Simulation summary

We ran PBEsol (partly with r2SCAN force constants) + T-matrix and Boltzmann transport on B on O's site in MgO in Fm-3m (charge +3, B relaxed off the site, like an interstitial beside a vacancy, no free-carrier scattering, 1e20 defects/cm³) (remark: the same calculation in r2SCAN missed its lab check on dopants that give free carriers; the defect's scattering is probably a little low) and found that its lattice thermal conductivity at 200 K is 47.7 W/(m K), its lattice thermal conductivity at 400 K is 27.2 W/(m K) and its lattice thermal conductivity at 600 K is 18.9 W/(m K).

When Ta on Al's site in zinc-blende AlAs in F-43m (neutral, 2 unpaired electrons, 1e20 defects/cm³) is calculated with HSE06 (partly with r2SCAN force constants) + T-matrix and Boltzmann transport (remark: the same calculation in r2SCAN missed its lab check; leaves out scattering by the defect's spin or reorientation), the lattice thermal conductivity at 200 K is 40.1 W/(m K), the lattice thermal conductivity at 400 K is 25.0 W/(m K) and the lattice thermal conductivity at 600 K is 18.5 W/(m K).

When an interstitial zinc atom (Zn(i)) in bixbyite indium(III) oxide (defect charge +2, concentration 1e20 cm⁻³, carrier-phonon scattering not included) is calculated with r2SCAN + T-matrix and Boltzmann transport (remark: this method missed its lab check on dopants that give free carriers; the defect's scattering is probably a little low), the lattice thermal conductivity at 200 K is 12.8 W/(m K), the lattice thermal conductivity at 400 K is 7.04 W/(m K) and the lattice thermal conductivity at 600 K is 5.12 W/(m K).

We ran HSE06 (partly with r2SCAN force constants) + T-matrix and Boltzmann transport on Ca on In's site in zinc-blende InAs in F-43m (charge -1, no free-carrier scattering, 1e20 defects/cm³) (remark: the same calculation in r2SCAN missed its lab check on dopants that give free carriers; the defect's scattering is probably a little low) and found that its lattice thermal conductivity at 200 K is 17.8 W/(m K), its lattice thermal conductivity at 400 K is 10.2 W/(m K) and its lattice thermal conductivity at 600 K is 7.17 W/(m K).

When Zn on Si's site in diamond cubic Si in Fd-3m (charge -2, no free-carrier scattering, 1e20 defects/cm³) is calculated with r2SCAN + T-matrix and Boltzmann transport (remark: this method missed its lab check on dopants that give free carriers), the lattice thermal conductivity at 200 K is 136 W/(m K), the lattice thermal conductivity at 400 K is 68.5 W/(m K) and the lattice thermal conductivity at 600 K is 47.0 W/(m K).

When Ge on C's site in 3C-SiC in F-43m (charge +2, 2 unpaired electrons, no free-carrier scattering, 1e20 defects/cm³) is calculated with HSE06 (partly with r2SCAN force constants) + T-matrix and Boltzmann transport (remark: the same calculation in r2SCAN missed its lab check on dopants that give free carriers; the defect's scattering is probably a little low; leaves out scattering by the defect's spin or reorientation; may not be converged in the phonon mesh; rough, as its electronic state depends on the k-points), the lattice thermal conductivity at 200 K is 263 W/(m K), the lattice thermal conductivity at 400 K is 155 W/(m K) and the lattice thermal conductivity at 600 K is 113 W/(m K).

We ran r2SCAN + T-matrix and Boltzmann transport on an interstitial lithium atom (Li(i)) in zinc-blende boron arsenide (defect charge +1, concentration 1e20 cm⁻³, carrier-phonon scattering not included) (remark: this method missed its lab check on dopants that give free carriers) and found that its lattice thermal conductivity at 200 K is 436 W/(m K), its lattice thermal conductivity at 400 K is 269 W/(m K) and its lattice thermal conductivity at 600 K is 199 W/(m K).

We ran r2SCAN + T-matrix and Boltzmann transport on Mo on Ga's site in α-Ga2O3 in R-3c (charge +3, no free-carrier scattering, 1e20 defects/cm³, averaged over directions) (remark: this method missed its lab check on dopants that give free carriers; the defect's scattering is probably a little low; the change in the bonds probably reaches beyond the atoms calculated) and found that its lattice thermal conductivity at 200 K is 20.6 W/(m K), its lattice thermal conductivity at 400 K is 10.2 W/(m K) and its lattice thermal conductivity at 600 K is 6.90 W/(m K).

When an interstitial chromium atom (Cr(i)) in carbon in Fd-3m (neutral, defect concentration 1 × 10²⁰ cm⁻³) is calculated with PBEsol (partly with r2SCAN force constants) + T-matrix and Boltzmann transport (remark: the same calculation in r2SCAN missed its lab check; from a small supercell, whose images affect the defect strongly; rough, as a distortion around the defect is nearly unstable), the lattice thermal conductivity at 200 K is 305 W/(m K), the lattice thermal conductivity at 400 K is 256 W/(m K) and the lattice thermal conductivity at 600 K is 258 W/(m K).

When fluorine substituting for oxygen (FO) in tetragonal germania (direction-averaged, q = +1, n_def = 1e20 cm⁻³, carrier-phonon scattering not included) is calculated with PBEsol (partly with r2SCAN force constants) + T-matrix and Boltzmann transport (remark: the same calculation in r2SCAN missed its lab check on dopants that give free carriers; the defect's scattering is probably a little low), the lattice thermal conductivity at 200 K is 67.9 W/(m K), the lattice thermal conductivity at 400 K is 29.3 W/(m K) and the lattice thermal conductivity at 600 K is 18.7 W/(m K).

We ran PBEsol (partly with r2SCAN force constants) + T-matrix and Boltzmann transport on nitrogen substituting for arsenic (NAs) in ZB gallium arsenide (neutral, defect concentration 1 × 10²⁰ cm⁻³) (remark: the same calculation in r2SCAN missed its lab check) and found that its lattice thermal conductivity at 200 K is 41.0 W/(m K), its lattice thermal conductivity at 400 K is 20.8 W/(m K) and its lattice thermal conductivity at 600 K is 13.7 W/(m K).

When Zn on Ge's site in diamond-cubic Ge in Fd-3m (charge -2, no free-carrier scattering, 1e20 defects/cm³) is calculated with r2SCAN + T-matrix and Boltzmann transport (remark: this method missed its lab check on dopants that give free carriers), the lattice thermal conductivity at 200 K is 68.1 W/(m K), the lattice thermal conductivity at 400 K is 35.7 W/(m K) and the lattice thermal conductivity at 600 K is 24.1 W/(m K).

We ran r2SCAN + T-matrix and Boltzmann transport on gallium substituting for silicon (GaSi) in β-silicon nitride (direction-averaged, q = -1, n_def = 1e20 cm⁻³, carrier-phonon scattering not included) (remark: this method missed its lab check on dopants that give free carriers; the defect's scattering is probably a little low; this method makes the pure crystal's conductivity far too high) and found that its lattice thermal conductivity at 200 K is 138 W/(m K), its lattice thermal conductivity at 400 K is 72.9 W/(m K) and its lattice thermal conductivity at 600 K is 51.5 W/(m K).

We ran HSE06 (partly with r2SCAN force constants) + T-matrix and Boltzmann transport on Ga on In's site in zinc-blende InP in F-43m (neutral, 1e20 defects/cm³) (remark: the same calculation in r2SCAN missed its lab check) and found that its lattice thermal conductivity at 200 K is 65.5 W/(m K), its lattice thermal conductivity at 400 K is 33.7 W/(m K) and its lattice thermal conductivity at 600 K is 21.8 W/(m K).

We ran PBEsol (partly with r2SCAN force constants) + T-matrix and Boltzmann transport on gold substituting for tin (AuSn) in tetragonal rutile tin dioxide (direction-averaged, q = +1, n_def = 1e20 cm⁻³, carrier-phonon scattering not included) (remark: the same calculation in r2SCAN missed its lab check on dopants that give free carriers; the defect's scattering is probably a little low) and found that its lattice thermal conductivity at 200 K is 49.2 W/(m K), its lattice thermal conductivity at 400 K is 23.7 W/(m K) and its lattice thermal conductivity at 600 K is 15.5 W/(m K).

We ran HSE06 (partly with r2SCAN force constants) + T-matrix and Boltzmann transport on yttrium substituting for silicon (YSi) in zinc-blende GeSi (ordered approximant, charge state q = +1, with Y off-centering, 1 x 10^20 defects per cm³, electron–phonon scattering not included) (remark: the same calculation in r2SCAN missed its lab check on dopants that give free carriers; rough, as its electronic state depends on the k-points; the real, disordered material conducts heat much less well) and found that its lattice thermal conductivity at 200 K is 40.6 W/(m K), its lattice thermal conductivity at 400 K is 24.8 W/(m K) and its lattice thermal conductivity at 600 K is 19.6 W/(m K).

When interstitial Ni in monoclinic HfO2 in P21/c (charge +2, no free-carrier scattering, 1e20 defects/cm³, averaged over directions) is calculated with HSE06 (partly with r2SCAN force constants) + T-matrix and Boltzmann transport (remark: the same calculation in r2SCAN missed its lab check on dopants that give free carriers; the defect's scattering is probably a little low; the host's anharmonic force constants fit less well than usual), the lattice thermal conductivity at 200 K is 17.1 W/(m K), the lattice thermal conductivity at 400 K is 8.60 W/(m K) and the lattice thermal conductivity at 600 K is 5.95 W/(m K).

We ran PBEsol (partly with r2SCAN force constants) + T-matrix and Boltzmann transport on Ni on Zn's site in wurtzite ZnO in P63mc (charge +1, 3 unpaired electrons, no free-carrier scattering, 1e20 defects/cm³, averaged over directions) (remark: the same calculation in r2SCAN missed its lab check on dopants that give free carriers; the defect's scattering is probably a little low; leaves out scattering by the defect's spin or reorientation) and found that its lattice thermal conductivity at 200 K is 71.7 W/(m K), its lattice thermal conductivity at 400 K is 30.2 W/(m K) and its lattice thermal conductivity at 600 K is 18.1 W/(m K).

We ran r2SCAN + T-matrix and Boltzmann transport on Na on Al's site in zinc-blende AlP in F-43m (charge -2, no free-carrier scattering, 1e20 defects/cm³) (remark: this method missed its lab check on dopants that give free carriers; the defect's scattering is probably a little low) and found that its lattice thermal conductivity at 200 K is 65.1 W/(m K), its lattice thermal conductivity at 400 K is 37.0 W/(m K) and its lattice thermal conductivity at 600 K is 26.6 W/(m K).

When arsenic substituting for nitrogen (AsN) in zinc-blende boron nitride (defect charge +2, concentration 1e20 cm⁻³, carrier-phonon scattering not included) is calculated with r2SCAN + T-matrix and Boltzmann transport (remark: this method missed its lab check on dopants that give free carriers; the defect's scattering is probably a little low; rough, as its electronic state depends on the k-points; the force constants are rough), the lattice thermal conductivity at 200 K is 348 W/(m K), the lattice thermal conductivity at 400 K is 204 W/(m K) and the lattice thermal conductivity at 600 K is 182 W/(m K).

We ran HSE06 (partly with r2SCAN force constants) + T-matrix and Boltzmann transport on iron substituting for indium (FeIn) in indium gallium zinc oxide in R3m (ordered structural model, uncharged defects at 1 × 10²⁶ m⁻³, 5 unpaired electrons per defect, orientation-averaged) (remark: the same calculation in r2SCAN missed its lab check; leaves out scattering by the defect's spin or reorientation; the real, disordered material conducts heat much less well) and found that its lattice thermal conductivity at 200 K is 41.2 W/(m K), its lattice thermal conductivity at 400 K is 17.1 W/(m K) and its lattice thermal conductivity at 600 K is 10.8 W/(m K).

We ran HSE06 (partly with r2SCAN force constants) + T-matrix and Boltzmann transport on tungsten substituting for gallium (WGa) in 3C-gallium phosphide (charge state +1, 2 unpaired electrons, free-carrier scattering neglected, defect concentration 1 × 10²⁰ cm⁻³) (remark: the same calculation in r2SCAN missed its lab check on dopants that give free carriers; the defect's scattering is probably a little low; leaves out scattering by the defect's spin or reorientation; from a small supercell, whose images affect the defect strongly) and found that its lattice thermal conductivity at 200 K is 52.4 W/(m K), its lattice thermal conductivity at 400 K is 29.9 W/(m K) and its lattice thermal conductivity at 600 K is 21.8 W/(m K).

We ran PBEsol (partly with r2SCAN force constants) + T-matrix and Boltzmann transport on yttrium substituting for aluminum (YAl) in wurtzite aluminum nitride in P6_3mc (defect charge q = 0, n_def = 1 × 10^20 cm^-3, orientation-averaged) (remark: the same calculation in r2SCAN missed its lab check) and found that its lattice thermal conductivity at 200 K is 167 W/(m K), its lattice thermal conductivity at 400 K is 98.3 W/(m K) and its lattice thermal conductivity at 600 K is 70.7 W/(m K).

We ran r2SCAN + T-matrix and Boltzmann transport on silicon substituting for oxygen (SiO) in sapphire (aluminum oxide) (q = +4, Si relaxed off-site to a vacancy–interstitial-like geometry, no electron–phonon scattering, defect density 1e20 cm⁻³, isotropic average) (remark: this method missed its lab check on dopants that give free carriers; the defect's scattering is probably a little low) and found that its lattice thermal conductivity at 200 K is 39.4 W/(m K), its lattice thermal conductivity at 400 K is 19.3 W/(m K) and its lattice thermal conductivity at 600 K is 13.8 W/(m K).